DFT results

Compound  Symmetry  System  Functional  Remark  PAW-sphere p spin population of the atom [electrons]
monoclinic HfO2  P21/c, no. 14  hydrogen-vacancy pair (H(i)–V(O)), charge -2, spin 1/2, on the O site with 4 Hf at a mean 2.20 Å, about C1 symmetry, nucleus: O with 4 Hf at 2.06 to 2.31 Å and 1 H at 2.21 Å, 4.02 Å from the atom with the most spin  hybrid DFT (HSE06)  -  0.008
α-quartz SiO2  P3221  interstitial O next to interstitial O, charge 0, spin 1, about C1 symmetry, nucleus: O with 1 O at 1.20 Å, part of the defect, 1.2 Å from the atom with the most spin  hybrid DFT (HSE06)  -  0.768
β-Si3N4  -  arsenic on the nitrogen site (As(N)), charge +1, spin 1/2, on the N site with 3 Si at a mean 1.73 Å, about C3h symmetry, nucleus: N with 3 Si at 1.71 to 1.74 Å, 3.01 Å from the atom with the most spin, mean of 6 alike  hybrid DFT (HSE06)  this charge is never the stable one  0.008